Ag2PbO2 in C2/c, monoclinic; SCAN+rVV10; calculated band gap E_g 1.42 eV
ZrRuAl in Cmcm, orthorhombic; HISS; calculated band gap E_g 0.00 eV